Computed values

## Si6GeSn5 [Cm], neutral antisite silicon on the tin sublattice (SiSn) (site 4 of 5), 36 atoms per supercell
vdW-DF3-opt1 results
DOS within ~0.4 eV of E_F: 0.109 states/eV per atom

## W6PtNi [P4/mmm], neutral antisite nickel on the platinum sublattice (NiPt), 32 atoms per supercell
DFT (r2SCAN) results
average outward displacement of the defect's nearest neighbors: -0.035 Å
maximum displacement of a host atom from its unrelaxed position: 0.040 Å

## Sn3Ge4Te7 [Cm], aluminum substitutional on tin (AlSn) (site 3 of 3), 1-in-12 replacement
DFT (LDA) results
calculated energy separation between the highest filled and lowest empty states: 0.000 eV

## NiWO4 [C2/m], Sb substituting for Ni (site 2 of 2), 1 in 4
PBEsol+SOC results
net μ_spin per cell: 4.991 μ_B
largest single-site spin moment (m_max): 1.434 μ_B
magnitude of the largest atomic orbital magnetic moment: 0.179 μ_B